Computed values

Within HSE12, Mg5S2Te3 [I-4m2] is found to have a calculated smallest direct gap of 3.424 eV.